At the PET-MAD-S 1.6 (machine-learned potential) level, AgSbS2 [Pnma] shows a bulk modulus of 34 GPa.
At the rigid-ion Morse (force field) level, alpha-quartz GeO2 shows a bulk modulus of 9 GPa. Measurements on it find a bulk modulus of 30.5 GPa (quartz).
At the DFT-PBEsol level, ZrTa2WC4 [C2/m] shows a bulk modulus of 325 GPa.
At the DFT-PBEsol level, AlBiO4 [Cmmm] shows a bulk modulus of 182 GPa.
According to EAM (force field), Ni4Fe4CoPd5 [Pm] has a bulk modulus of 158 GPa.
According to SevenNet-0 (machine-learned potential), SnGe4CSi2 [P1] has a bulk modulus of 68 GPa.
According to PET-OMAD-S+D3(BJ) (machine-learned potential), BaScTe3 [C2/m] has a bulk modulus of 34 GPa.
According to PET-OMat-S (machine-learned potential), TaNb2MoW12 [Fmmm] has a bulk modulus of 269 GPa.
According to PET-OMAD-S (machine-learned potential), RbPbTlBr6 [P312] has a bulk modulus of 12 GPa.
At the PET-OMat-S (machine-learned potential) level, PdPt4Te [Cm] shows a bulk modulus of 170 GPa.
At the EAM (force field) level, Co2Pd2Ni5 [C2/m] shows a bulk modulus of 160 GPa.
According to DFT-PBEsol, CaNbB4 [P6/mmm] has a bulk modulus of 195 GPa.
At the DFT-PBEsol level, SrAg5In [I-4m2] shows a bulk modulus of 78 GPa.
At the rVV10 level, TaW2ReSe8 [Pmm2] (remark: doubtful: the cells may be in different spin or electronic states, so their differences needn't come from the stated change) shows a bulk modulus of 49 GPa.
According to DFT-PBEsol, SrZnBiH [P3m1] has a bulk modulus of 43 GPa.
According to DFT-PBEsol, IrAg2Zn8 [Immm] has a bulk modulus of 117 GPa.
At the DFT-PBEsol level, ZrNbMoIr [F-43m] shows a bulk modulus of 226 GPa.
At the MACE-MPA-0 (machine-learned potential) level, Ag2Ga2SeTe3 [C2] shows a bulk modulus of 39 GPa.
At the MACE-MPA-0 (machine-learned potential) level, Sr2ZrTaO6 [Fm-3m] shows a bulk modulus of 160 GPa.
At the DFT-PBEsol level, NbCoNi3Ag [R3m] shows a bulk modulus of 227 GPa.
At the DFT-r2SCAN level, LaPd2Zn2 [Fmmm] shows a bulk modulus of 97 GPa.
At the PET-OMat-S (machine-learned potential) level, Cu4Mg2TiSnS2Te6 [Cm] shows a bulk modulus of 49 GPa.
According to DFT-HSE06, Mg3HgSe4 [P-43m] has a bulk modulus of 50 GPa.
According to Stillinger-Weber (force field), Hg4S2SeTe [Amm2] has a bulk modulus of 56 GPa.
According to DFT-PBEsol, MgLaIrSi2 [I-4m2] has a bulk modulus of 122 GPa.
According to PET-MAD-S 1.6 (machine-learned potential), Ge3SeTe2 [P3m1] has a bulk modulus of 32 GPa.
At the DFT-PBEsol level, Zr2WVC4 [R3m] shows a bulk modulus of 287 GPa.
According to DFT-PBEsol, MgZrRhIn [F-43m] has a bulk modulus of 127 GPa.
According to PET-MAD-S 1.6 (machine-learned potential), HfPtPdCu [I-4m2] has a bulk modulus of 176 GPa.
At the DFT-PBEsol level, Ti4NiPt3Ge4 [P-43m] shows a bulk modulus of 165 GPa.
According to PET-MAD-S 1.6+D3(BJ) (machine-learned potential), CsK2InF4 [Cm] has a bulk modulus of 21 GPa.
According to PET-OMAD-S+D3(BJ) (machine-learned potential), RbLi2InCl6 [R-3] has a bulk modulus of 19 GPa.